Compound  Symmetry  System  Method  Result
triclinic C14H16Cl2N2O6  No. 2  -  rVV10  calculated smallest direct gap 1.398 eV
PbSbSe2I  C2/m  at 1.5 GPa  DFT (r2SCAN)  hole mass (harmonic mean over directions) 0.545 m_e